Computed values

monoclinic hafnium oxide (P2$_{1}$/c), F$_{O}$–V$_{O}$ complex, charge -2, spin 1/2, on the O site with 4 Hf at a mean 2.20 Å and the O site with 3 Hf at a mean 2.08 Å, about C1 symmetry, nucleus: Hf with 6 O at 2.06 to 2.27 Å, 3.3 Å from the atom with the most spin | HSE (remark: hardly checked against measurements for such a metal; the orbital term is left out, and may be large; the isotropic part lacks core polarization) | principal ¹⁷⁷Hf hyperfine value (smallest in size): -15.1 MHz | principal ¹⁷⁷Hf hyperfine value (middle in size): -18.0 MHz | principal ¹⁷⁷Hf hyperfine value (largest in size): -25.5 MHz